Calculated properties

Compound	System	Functional	Remark	Defect transition level (+1/-1) above EV of Si0.25Ge0.75 [eV]	Defect transition level (0/-1) above EV of Si0.25Ge0.75 [eV]
interstitial H near the interface of SiO2 on relaxed Si0.25Ge0.75(001)	within amorphous SiO2, 5.7 Å off interface 2, attached to 1 O in charge state q = +1, to 1 Si in charge state q = -1	r²SCAN	one site in one model; one charge is only metastable; its depth differs with its charge; the same calculation in HSE06 missed its lab check	-0.11	-0.71